Compound & System & Method & Remark & κ$_{L}$ (300 K, boundary MFP 20 nm) [W/mK] & κ$_{L}$ (300 K, boundary MFP 100 nm) [W/mK] & κ$_{L}$ (300 K, boundary MFP 1000 nm) [W/mK] \\
\hline
α-Ga$_{2}$O$_{3}$ & Ga-site Y (Y$_{\mathrm{Ga}}$), charge state 0, defect concentration 1×10²⁰ cm⁻³, orientational average & r²SCAN + T-matrix and Boltzmann transport & this method missed its lab check & 5.51 & 8.23 & 12.0 \\